Simulation summary

Formula	Symmetry	Method	Remark	Energy of mixing from MgLa6Sn and MgCe6Sn in the P4/mmm structure [meV/atom]
SnCe3La3Mg	P-4m2, No. 115	PBEsol+SOC	doubtful: the cell and its end members may not have kept one structure	46.78